## TaSe3 (space group P21/m), (10-1) surface
r2SCAN+D4 results
surface energy: 0.2 J/m²

## tetragonal magnesium manganese telluride MgMnTe2 (space group P-4m2, tetragonal), gap: HSE06, wavelength: 589, thickness: 500
r2SCAN+rVV10 with independent particles and HSE06's gap, where absorption reaches 1 per μm results
photon energy at which absorption reaches 1 per μm: 3.28 eV

## TiCu2P (space group I41/amd)
r²SCAN results
magnetic moment: 0.0 μB per atom

## Sr8HfZr7O24 (space group P-1)
r2SCAN0 results
density: 5.78 g/cm³
energy above competing phases: 0 meV/atom

## orthorhombic chromium aluminum boride Cr3AlB4 (space group Pmmm, orthorhombic)
r²SCAN results
remark: the magnetic order is undecided
largest atomic moment: 1.53 μB
magnetisation: 0.00 T
size of the spin polarisation at Fermi level: 0.00 %
lead of parallel spins over the best other order: -1 meV per magnetic atom

## LaCuZnAs2 (space group P3m1)
r2SCAN+rVV10 results
volume: 21 Å³ per atom

## monoclinic lanthanum magnesium oxide La4Mg3O9 (space group Cc, monoclinic)
DD-RSH-CAM with spin-orbit coupling results
computed band gap: 5.9 eV

## cubic Li13P4N10Br3 (space group Fm-3m, cubic)
r²SCAN results
electron effective mass: 0.77 electron masses

## hexagonal ordered MnSb0.25As0.75 (space group P-6m2, hexagonal)
r2SCAN+rVV10 results
largest atomic moment: 3.73 μB
magnetisation: 1.17 T
size of the spin polarisation at Fermi level: 5 %
lead of parallel spins over the best other order: 35 meV per magnetic atom

## chalcopyrite magnesium silicon arsenide
r2SCAN+rVV10 results
density: 3.63 g/cm³
energy above competing phases: -22 meV/atom
cohesive energy: 3.60 eV/atom

## trigonal strontium ruthenium oxide Sr4Ru2O9 (space group P321, trigonal)
r²SCAN results
computed least direct gap: 1.48 eV

## orthorhombic yttrium molybdenum oxide Y4Mo4O11 (space group Pbam, orthorhombic)
r2SCAN+U results
bulk modulus: 136 GPa

## orthorhombic lithium magnesium germanate (Li2MgGeO4) (space group Pmn2_1, orthorhombic)
HSE results
formation energy: -2.3 eV per atom

## orthorhombic barium phosphide Ba3P4 (space group Fdd2, orthorhombic)
HSE results
computed band gap: 1.1 eV

## tetragonal intermetallic Sr5Tl3 (space group I4/mcm, tetragonal)
r²SCAN results
bulk modulus: 23 GPa

## orthorhombic barium manganese oxide Ba6Mn5O16 (space group Cmce, orthorhombic)
r2SCAN+U results
shear modulus: 49 GPa
Young's modulus: 127 GPa